Within vdW-DF2, TiReFe4 [F-43m] is found to have a formation energy of -0.10 eV/atom.